First-principles data

Hf(CN<sub>2</sub>)<sub>2</sub> (space group Pn-3m) | r²SCAN | conduction-band density of states effective mass 1.63 mₑ | hole DOS mass 7.71 mₑ | minimum energy separation to the next conduction band for states near the CBM 0.00 eV | lightest principal electron mass 0.66 mₑ | electron effective mass in the heaviest direction 0.66 mₑ | energy separation between the CBM and the opposite-spin conduction band edge 0.00 eV
PbCd<sub>2</sub>TiO<sub>6</sub> (space group R3) | r²SCAN | conduction-band density of states effective mass 0.35 mₑ | hole DOS mass 4.27 mₑ | minimum energy separation to the next conduction band for states near the CBM 2.04 eV | lightest principal electron mass 0.27 mₑ | electron effective mass in the heaviest direction 0.65 mₑ | energy separation between the CBM and the opposite-spin conduction band edge 0.00 eV
ScGaAl<sub>2</sub>O<sub>6</sub> (space group Pna2<sub>1</sub>) | r²SCAN | conduction-band density of states effective mass 0.48 mₑ | hole DOS mass 7.97 mₑ | minimum energy separation to the next conduction band for states near the CBM 0.73 eV | lightest principal electron mass 0.48 mₑ | electron effective mass in the heaviest direction 0.50 mₑ | energy separation between the CBM and the opposite-spin conduction band edge 0.00 eV
Ca<sub>2</sub>OCl<sub>2</sub> (space group Ibam) | r²SCAN | conduction-band density of states effective mass 0.73 mₑ | hole DOS mass 10.43 mₑ | minimum energy separation to the next conduction band for states near the CBM 1.22 eV | lightest principal electron mass 0.54 mₑ | electron effective mass in the heaviest direction 1.08 mₑ | energy separation between the CBM and the opposite-spin conduction band edge 0.00 eV